DFT results

| crystal | symmetry | case | functional | remark | e²qQ/h of ⁴⁷Ti [MHz] |
|---|---|---|---|---|---|
| wurtzite AlN | #186 | Li-Ti pair (Li$_{Al}$–Ti$_{Al}$), charge 0, spin 1/2, about Cs symmetry, nucleus: Ti with 4 N at 1.84 to 1.93 Å, part of the defect, 4.97 Å from the atom with the most spin | r2SCAN on HSE06 geometries | not checked against measurements | -12.4 |
| monoclinic HfO2 | P21/c | Al on Hf's site next to Ti on Hf's site, charge 0, spin 1/2, about C1 symmetry, nucleus: Ti with 7 O at 1.89 to 2.31 Å, part of the defect, 2.24 Å from the atom with the most spin | PBEsol on HSE06 geometries | not checked against measurements; a lower, rearranged state exists | 39.5 |
| β-N$_4$Si$_3$ | - | C-Ti pair (C$_{Si}$–Ti$_{Si}$), charge +1, spin 1/2, about C1 symmetry, nucleus: Ti with 4 N at 1.85 to 1.97 Å, part of the defect, 3.33 Å from the atom with the most spin | PBEsol on HSE06 geometries | not checked against measurements | 39.0 |
| rutile O$_2$Ti | #136 | Ni substituting for Ti, charge -2, spin 1, about D2h symmetry, nucleus: Ti with 6 O at 1.87 to 2.00 Å, 3.54 Å from the atom with the most spin, mean of 4 alike | DD-PBE0 on HSE06 geometries | not checked against measurements | -23.1 |